Relaxed structures from a DFT study of atomic Cl adsorbed on Si-terminated PtSi(011) (axes b < a < c) precovered with 3.8 CH2CHCH2 per nm²

They can include metastable forms and reference structures, such as a clean host or a free molecule. Learned potentials proposed many of the starting structures, and made any amorphous part.

A slab (C18ClH30Pt48Si48), relaxed in rev-vdW-DF2 with the first 48 atoms held:
145
Lattice="13.2958 0 0 -5.9615 11.8844 0 0 0 25" pbc="T T F"
Si 6.135 1.099 6
Si 12.101 1.52 6
Si 1.321 4.07 6
Si 7.286 4.491 6
Si -3.494 7.041 6
Si 2.472 7.462 6
Si 4.988 10.012 6
Si -2.342 10.433 6
Pt 3.877 0.831 6.859
Pt 8.06 2.352 6.859
Pt -0.938 3.802 6.859
Pt 3.245 5.323 6.859
Pt 7.544 6.773 6.859
Pt -1.569 8.294 6.859
Pt 2.729 9.744 6.859
Pt 6.912 11.265 6.859
Pt 10.164 0.376 7.21
Pt 1.167 1.826 7.21
Pt 5.35 3.347 7.21
Pt 9.648 4.797 7.21
Pt 0.535 6.318 7.21
Pt 4.834 7.768 7.21
Pt -4.279 9.289 7.21
Pt 0.019 10.739 7.21
Si 7.906 0.108 8.069
Si 10.422 2.658 8.069
Si 3.091 3.079 8.069
Si 5.607 5.629 8.069
Si -1.723 6.051 8.069
Si 0.793 8.601 8.069
Si 6.758 9.022 8.069
Si -4.021 11.572 8.069
Si 4.608 0.151 9.099
Si 7.124 2.701 9.099
Si -0.206 3.122 9.099
Si 2.31 5.672 9.099
Si 8.275 6.093 9.099
Si -2.505 8.643 9.099
Si 3.461 9.065 9.099
Si 5.977 11.615 9.099
Pt 0.567 0.984 9.958
Pt 4.866 2.433 9.958
Pt 9.049 3.955 9.958
Pt 0.051 5.405 9.958
Pt 4.234 6.926 9.958
Pt 8.533 8.376 9.958
Pt -0.58 9.897 9.958
Pt 3.719 11.347 9.958
Pt 6.941 0.468 10.271
Pt 11.179 1.956 10.258
Pt 2.119 3.441 10.268
Pt 6.366 4.924 10.266
Pt -2.69 6.411 10.264
Pt 1.551 7.895 10.262
Pt 5.79 9.376 10.253
Pt -3.265 10.874 10.258
Si 2.847 1.298 11.079
Si 8.934 1.65 11.079
Si -1.963 4.264 11.08
Si 4.124 4.61 11.08
Si 6.532 7.226 11.091
Si -0.69 7.583 11.077
Si 1.704 10.204 11.08
Si 7.776 10.566 11.09
Si -0.446 1.171 12.295
Si 5.511 1.637 12.296
Si 8.04 4.176 12.307
Si 0.689 4.582 12.295
Si 3.204 7.114 12.292
Si 9.194 7.548 12.276
Si -1.569 10.094 12.292
Si 4.361 10.522 12.279
Pt 10.496 0.964 13.029
Pt 10.034 5.358 13.046
Pt 5.193 8.3 12.993
Pt -3.918 9.866 13.011
Pt 1.534 2.365 13.07
Pt 5.695 3.941 13.079
Pt 0.877 6.894 13.052
Pt 0.388 11.312 13.066
Pt 3.589 0.399 13.151
Pt 7.812 1.893 13.165
Pt -1.245 3.356 13.157
Pt 2.989 4.825 13.154
Pt 7.249 6.356 13.21
Pt -1.802 7.807 13.165
Pt 2.408 9.309 13.169
Pt 6.638 10.763 13.207
Si 1.321 0.112 14.084
Si 3.796 2.703 14.127
Si 9.786 3.125 14.122
Si -1.01 5.66 14.127
Si 4.947 6.09 14.114
Si 7.502 8.649 14.095
Si 0.137 9.058 14.132
Si 2.653 11.617 14.056
C 6.858 10.659 15.54
H 7.484 4.301 15.846
H 5.813 10.852 15.802
C -5.479 11.806 15.794
H 1.344 4.594 15.906
H 2.497 6.882 15.928
C 7.339 9.26 15.89
H -0.066 0.86 15.978
C 3.928 2.389 16.025
C 9.433 3.304 15.997
C -0.673 5.468 16.003
C 4.595 6.218 15.993
C -0.11 9.215 16.028
Cl 3.073 11.414 16.116
H 3.521 1.374 16.171
H -2.138 8.363 16.214
H 9.044 2.318 16.301
C 8.47 4.395 16.316
H 4.381 5.178 16.293
H -0.355 6.472 16.333
C 0.358 4.454 16.367
C 3.466 7.109 16.389
H 0.436 8.34 16.43
H 6.56 8.681 16.41
H 0.441 10.109 16.361
H 5.902 0.491 16.457
H 3.217 3.102 16.479
H 10.403 3.449 16.499
H -1.638 5.255 16.491
H 5.535 6.517 16.49
C -1.521 9.221 16.513
H 8.274 9.232 16.468
C 5.285 2.514 16.628
H -4.772 11.627 16.622
C 6.145 1.504 16.788
H 5.59 3.516 16.946
C 8.723 5.464 17.08
H 7.124 1.655 17.242
C 0.163 3.411 17.18
C 3.563 8.136 17.238
H 7.965 6.23 17.251
C -2.07 10.18 17.265
H 0.967 2.707 17.404
H 2.699 8.752 17.488
H 9.689 5.614 17.571
H -3.107 10.11 17.6
H -1.503 11.054 17.594
H -0.801 3.225 17.661
H 4.51 8.402 17.714

A slab (C18ClH30Pt48Si48), relaxed in rev-vdW-DF2 with the first 48 atoms held:
145
Lattice="13.2958 0 0 -5.9615 11.8844 0 0 0 25" pbc="T T F"
Si 6.135 1.099 6
Si 12.101 1.52 6
Si 1.321 4.07 6
Si 7.286 4.491 6
Si -3.494 7.041 6
Si 2.472 7.462 6
Si 4.988 10.012 6
Si -2.342 10.433 6
Pt 3.877 0.831 6.859
Pt 8.06 2.352 6.859
Pt -0.938 3.802 6.859
Pt 3.245 5.323 6.859
Pt 7.544 6.773 6.859
Pt -1.569 8.294 6.859
Pt 2.729 9.744 6.859
Pt 6.912 11.265 6.859
Pt 10.164 0.376 7.21
Pt 1.167 1.826 7.21
Pt 5.35 3.347 7.21
Pt 9.648 4.797 7.21
Pt 0.535 6.318 7.21
Pt 4.834 7.768 7.21
Pt -4.279 9.289 7.21
Pt 0.019 10.739 7.21
Si 7.906 0.108 8.069
Si 10.422 2.658 8.069
Si 3.091 3.079 8.069
Si 5.607 5.629 8.069
Si -1.723 6.051 8.069
Si 0.793 8.601 8.069
Si 6.758 9.022 8.069
Si -4.021 11.572 8.069
Si 4.608 0.151 9.099
Si 7.124 2.701 9.099
Si -0.206 3.122 9.099
Si 2.31 5.672 9.099
Si 8.275 6.093 9.099
Si -2.505 8.643 9.099
Si 3.461 9.065 9.099
Si 5.977 11.615 9.099
Pt 0.567 0.984 9.958
Pt 4.866 2.433 9.958
Pt 9.049 3.955 9.958
Pt 0.051 5.405 9.958
Pt 4.234 6.926 9.958
Pt 8.533 8.376 9.958
Pt -0.58 9.897 9.958
Pt 3.719 11.347 9.958
Pt 6.942 0.468 10.27
Pt 11.183 1.955 10.261
Pt 2.119 3.442 10.28
Pt 6.363 4.926 10.25
Pt -2.689 6.41 10.266
Pt 1.552 7.896 10.259
Pt 5.788 9.376 10.253
Pt -3.268 10.874 10.258
Si 2.843 1.299 11.079
Si 8.94 1.647 11.074
Si -1.96 4.264 11.082
Si 4.118 4.616 11.084
Si 6.533 7.225 11.088
Si -0.687 7.581 11.081
Si 1.706 10.203 11.083
Si 7.772 10.568 11.09
Si -0.44 1.179 12.303
Si 5.51 1.632 12.282
Si 8.049 4.17 12.297
Si 0.693 4.578 12.305
Si 3.199 7.11 12.301
Si 9.197 7.551 12.275
Si -1.573 10.095 12.288
Si 4.359 10.521 12.284
Pt 10.496 0.958 13.04
Pt 5.709 3.948 13.029
Pt 10.033 5.357 13.048
Pt 0.873 6.895 13.046
Pt 5.192 8.298 12.99
Pt -3.921 9.867 13.013
Pt 3.579 0.399 13.146
Pt 1.537 2.369 13.106
Pt 0.387 11.311 13.055
Pt 7.81 1.881 13.152
Pt -1.251 3.357 13.164
Pt 2.996 4.821 13.176
Pt 7.256 6.356 13.203
Pt -1.805 7.807 13.167
Pt 2.407 9.31 13.176
Pt 6.639 10.767 13.212
Si 1.321 0.114 14.096
Si 3.834 2.706 14.12
Si 9.765 3.121 14.119
Si -1.018 5.661 14.136
Si 4.954 6.081 14.105
Si 7.498 8.65 14.093
Si 0.129 9.065 14.129
Si 2.641 11.619 14.068
C 6.849 10.657 15.538
H 5.806 10.843 15.813
C -5.492 11.806 15.801
H 4.644 1.296 15.938
C 4.306 2.348 15.946
H 0.731 3.76 15.897
C 7.348 9.264 15.889
H -0.086 0.858 15.979
C 9.4 3.317 15.988
C -0.614 5.499 16.008
C 4.719 6.212 15.998
C -0.189 9.251 16.005
H -2.393 9.374 16.012
H 7.29 3.932 16.053
Cl 2.995 11.424 16.144
H 5.176 2.969 16.212
H 0.175 6.258 16.162
H 9.171 2.299 16.347
C 8.303 4.269 16.305
H 2.555 5.952 16.282
H 10.355 3.63 16.437
H 4.947 5.194 16.363
H 5.509 6.884 16.368
H -0.123 8.22 16.397
H 6.588 8.687 16.437
H 0.66 9.821 16.417
C -1.49 9.864 16.397
C -0.113 4.17 16.464
C 3.377 6.653 16.467
H 8.292 9.252 16.455
H -1.5 5.821 16.583
H -4.799 11.625 16.641
H 2.264 1.975 16.689
C 8.469 5.494 16.82
C 3.177 2.548 16.896
H 7.619 6.148 17.02
H 9.46 5.886 17.063
C 3.131 7.82 17.07
C -1.608 10.948 17.17
H 3.926 8.546 17.262
H 2.128 8.097 17.395
H -2.583 11.356 17.445
C -0.596 3.482 17.505
H -0.73 11.464 17.568
H -0.171 2.52 17.799
C 3.192 3.373 17.948
H -1.422 3.858 18.113
H 4.078 3.961 18.201
H 2.321 3.491 18.593

A slab (C18ClH30Pt48Si48), relaxed in rev-vdW-DF2 with the first 48 atoms held:
145
Lattice="13.2958 0 0 -5.9615 11.8844 0 0 0 25" pbc="T T F"
Si 6.135 1.099 6
Si 12.101 1.52 6
Si 1.321 4.07 6
Si 7.286 4.491 6
Si -3.494 7.041 6
Si 2.472 7.462 6
Si 4.988 10.012 6
Si -2.342 10.433 6
Pt 3.877 0.831 6.859
Pt 8.06 2.352 6.859
Pt -0.938 3.802 6.859
Pt 3.245 5.323 6.859
Pt 7.544 6.773 6.859
Pt -1.569 8.294 6.859
Pt 2.729 9.744 6.859
Pt 6.912 11.265 6.859
Pt 10.164 0.376 7.21
Pt 1.167 1.826 7.21
Pt 5.35 3.347 7.21
Pt 9.648 4.797 7.21
Pt 0.535 6.318 7.21
Pt 4.834 7.768 7.21
Pt -4.279 9.289 7.21
Pt 0.019 10.739 7.21
Si 7.906 0.108 8.069
Si 10.422 2.658 8.069
Si 3.091 3.079 8.069
Si 5.607 5.629 8.069
Si -1.723 6.051 8.069
Si 0.793 8.601 8.069
Si 6.758 9.022 8.069
Si -4.021 11.572 8.069
Si 4.608 0.151 9.099
Si 7.124 2.701 9.099
Si -0.206 3.122 9.099
Si 2.31 5.672 9.099
Si 8.275 6.093 9.099
Si -2.505 8.643 9.099
Si 3.461 9.065 9.099
Si 5.977 11.615 9.099
Pt 0.567 0.984 9.958
Pt 4.866 2.433 9.958
Pt 9.049 3.955 9.958
Pt 0.051 5.405 9.958
Pt 4.234 6.926 9.958
Pt 8.533 8.376 9.958
Pt -0.58 9.897 9.958
Pt 3.719 11.347 9.958
Pt 6.936 0.465 10.251
Pt 11.176 1.964 10.263
Pt 2.123 3.442 10.272
Pt 6.367 4.924 10.257
Pt -2.693 6.41 10.279
Pt 1.551 7.897 10.252
Pt 5.794 9.38 10.262
Pt -3.262 10.867 10.263
Si 2.852 1.296 11.081
Si 8.92 1.654 11.091
Si -1.969 4.269 11.087
Si 4.124 4.617 11.083
Si 6.521 7.23 11.075
Si -0.691 7.583 11.084
Si 1.717 10.197 11.088
Si 7.791 10.557 11.07
Si -0.428 1.186 12.291
Si 5.489 1.621 12.296
Si 8.044 4.148 12.303
Si 0.7 4.599 12.289
Si 3.231 7.143 12.301
Si 9.194 7.534 12.285
Si -1.615 10.073 12.294
Si 4.374 10.527 12.276
Pt 10.516 0.959 13.021
Pt 5.688 3.939 13.037
Pt 0.892 6.914 13.038
Pt 5.219 8.331 13.032
Pt 0.368 11.274 12.984
Pt 1.537 2.393 13.071
Pt 10.021 5.33 13.105
Pt -3.942 9.853 13.052
Pt 3.553 0.384 13.158
Pt 7.777 1.853 13.205
Pt -1.23 3.369 13.163
Pt 2.996 4.855 13.165
Pt 7.241 6.336 13.162
Pt -1.813 7.786 13.173
Pt 2.431 9.327 13.205
Pt 6.676 10.785 13.152
Si 1.289 0.138 14.124
Si 3.792 2.714 14.114
Si 9.803 3.082 14.113
Si -0.987 5.667 14.127
Si 4.955 6.092 14.114
Si 7.47 8.633 14.074
Si 0.132 9.061 14.11
Si 2.674 11.619 14.085
C 7.965 1.734 15.525
H 6.923 1.927 15.798
C 8.929 2.871 15.803
C 8.443 0.333 15.877
C 0.998 0.222 16.008
C 4.022 2.515 16.008
H 8.395 3.816 15.997
C -0.551 5.426 15.98
C 4.699 6.345 15.993
C -0.164 9.208 15.997
H -0.348 1.971 16.118
H -0.069 4.443 16.1
Cl 7.844 8.388 16.142
H -2.359 9.432 16.068
H 4.094 1.425 16.179
H 0.222 6.187 16.19
H 4.987 2.952 16.316
H 2.575 6.851 16.259
C 3.586 7.269 16.343
H 1.897 0.723 16.404
H 1.881 2.932 16.374
H 4.526 5.342 16.409
H 5.667 6.724 16.36
H -0.15 8.163 16.353
H 0.718 9.708 16.429
C -1.425 9.874 16.435
H -4.952 11.066 16.374
H 1.698 11.638 16.387
H 9.371 0.305 16.465
C -0.234 0.932 16.456
H 9.624 2.678 16.635
C 3.742 8.551 16.695
C 2.884 3.113 16.777
H -2.279 6.523 16.819
H 4.732 9.01 16.761
C -1.727 5.577 16.885
H 2.885 9.184 16.931
C 12.109 0.391 17.221
C -1.478 10.942 17.239
H 11.239 0.969 17.537
H 6.21 11.241 17.57
H -2.431 11.366 17.559
H -0.571 11.41 17.633
C -2.146 4.642 17.744
H -1.621 3.687 17.846
C 2.997 3.852 17.886
H 3.968 4.073 18.335
H 2.117 4.256 18.388
H 10.281 4.803 18.384
